compound, symmetry, case, functional, remark, result
InGaZnO4, #10, "V_Ga, Ga and Zn ordered in rows, charge -3, atom: O with 1 Ga at 1.80 Å and 2 Zn at 1.89 to 1.99 Å, 2.2 Å from the defect", DFT (r2SCAN), -, O Bader charge q (ground state) -1.27 e; change in O Bader charge relative to the perfect crystal 0.03 e
hydroxyl-covered monoclinic HfO2(-111) with OH densities of 2.3 nm⁻² (terminal) and 2.3 nm⁻² (bridging), -, "O atom (in C6H18HfN3O3; bonded to 2 O) of the adsorbed product of the step O-Hf(NMe2)3* + O3 → O-Hf(NMe2)2(NMeCH2-OOOH)* (earlier: Hf(NMe2)4 binds at O-H and loses NMe2 as HNMe2), surface coverage 0.76 nm⁻²", r2SCAN on r2SCAN+rVV10 geometries, the product may have lower forms, ground-state QTAIM charge of O -0.05 e
wurtzite ZnO, #186, "S_O-Ag_Zn associate, defect charge of +3", DFT (r2SCAN), -, "Q_O (Bader, single atom at r = 3.9 Å from the defect centre) -1.25 e; Q_Zn (Bader, single atom at r = 4.0 Å from the defect centre) 1.28 e"
alpha-quartz SiO2, -, "H_i-Sn_Si associate, defect charge of -1", DFT (r2SCAN), -, "Q_O (Bader, single atom at r = 1.4 Å from the defect centre) -1.50 e; Q_O (Bader, single atom at r = 1.9 Å from the defect centre) -1.49 e; Q_O (Bader, single atom at r = 2.0 Å from the defect centre) -1.48 e; Q_O (Bader, single atom at r = 2.1 Å from the defect centre) -1.52 e; Q_Si (Bader, single atom at r = 2.8 Å from the defect centre) 3.22 e; q_Bader(Si) averaged over 2 atoms 3.2 Å from the defect center 3.21 e"
"(1-102) face of alpha-phase Al2O3, hydroxylated to 4.1 terminally bound and 4.1 bridge-bonded OH per nm²", -, "surface O atom (bonded to 3 Al, and to Hf of the adsorbate; 1.3 Å below the adsorbate-free surface's top heavy atom) beside the adsorbed product of the step O-H* + HfCl4 → O-HfCl3* + HCl, surface coverage 0.82 nm⁻²", r2SCAN on r2SCAN+rVV10 geometries, the product may have lower forms, "ground-state QTAIM charge of O -1.55 e; Bader charge on O in the core-hole state, including the charge of the hole -0.92 e"
"Si(100)-2×1 surface saturated with H–Si–Si–OH dimers, all oriented the same way within a row", -, "surface O atom (bonded to 2 H and Si; donating an H bond to O; level with the adsorbate-free surface's top heavy atom) beside reacted HBr (split into Br (with no bond to the surface) and H (on O)), surface coverage 0.85 nm⁻²", r2SCAN on r2SCAN+rVV10 geometries, other products may be lower, "ground-state QTAIM charge of O -1.46 e; Bader charge on O in the core-hole state, including the charge of the hole -0.90 e"
bixbyite In2O3, #206, "Sn_In-N_O associate, net charge 0, on the indium lattice site with 6 In–O bonds of 2.18 Å", DFT (r2SCAN), -, "q_Bader(O) averaged over 2 atoms 2.3 Å from the defect center -1.30 e; q_Bader(O) averaged over 2 atoms 2.5 Å from the defect center -1.29 e; q_Bader(In) averaged over 2 atoms 2.6 Å from the defect center 1.86 e; Q_In (Bader, single atom at r = 2.9 Å from the defect centre) 1.87 e; Q_O (Bader, single atom at r = 3.2 Å from the defect centre) -1.29 e; q_Bader(O) averaged over 2 atoms 3.4 Å from the defect center -1.29 e"
bare Al(111) surface, -, "O atom (bonded to C, and to Al of the surface) of intact adsorbed acetic acid, surface coverage 0.91 nm⁻²", r2SCAN on r2SCAN+rVV10 geometries, -, "ground-state QTAIM charge of O -1.38 e; Bader charge on O in the core-hole state, including the charge of the hole -0.83 e; Bader electron gain ΔN of the adsorbate in response to core ionization (overestimates the transferred charge) 0.41"
"bare CoSi2(111), ending in a Si-Co-Si trilayer", -, "O atom (bonded to C and Si, and to Si of the surface; one of 3 alike) of intact adsorbed Si(OEt)4, coverage 0.91 per nm²", r2SCAN on r2SCAN+rVV10 geometries, -, "ground-state QTAIM charge of O -1.45 e; Bader charge on O in the core-hole state, including the charge of the hole -0.89 e; Bader electron gain ΔN of the adsorbate in response to core ionization (overestimates the transferred charge) 0.51; range of initial-state O 1s core-level shifts among like atoms (max − min) 0.31 eV"
bare Ru(0001) surface, -, "O atom (bonded to C and Hf) of intact adsorbed Hf(OMe)4, surface coverage 0.99 nm⁻²", r2SCAN on r2SCAN+rVV10 geometries, the hole is probably overscreened in this small cell, "Bader charge on O in the core-hole state, including the charge of the hole -0.72 e; Bader electron gain ΔN of the adsorbate in response to core ionization (overestimates the transferred charge) 0.64"
monoclinic ZrO2, -, "Si_Zr, defect charge of 0", DFT (r2SCAN), -, "Q_O (Bader, single atom at r = 3.2 Å from the defect centre) -1.36 e; Q_Zr (Bader, single atom at r = 3.4 Å from the defect centre) 2.66 e; Q_O (Bader, single atom at r = 3.5 Å from the defect centre) -1.31 e; q_Bader(Zr) averaged over 2 atoms 3.5 Å from the defect center 2.67 e; Q_O (Bader, single atom at r = 3.7 Å from the defect centre) -1.36 e; Q_Zr (Bader, single atom at r = 3.9 Å from the defect centre) 2.67 e"
0.25 ML O(fcc)/Ir(111)-(2×2), -, "surface O atom (bonded to H and Ir, and to Si of the adsorbate; 1.0 Å above the adsorbate-free surface's top heavy atom) beside reacted SiHMe3 (split into C3H9Si (on O) and H (on O)), surface coverage 0.98 nm⁻²", r2SCAN on r2SCAN+rVV10 geometries, other products may be lower, "ground-state QTAIM charge of O -1.40 e; Bader charge on O in the core-hole state, including the charge of the hole -0.97 e"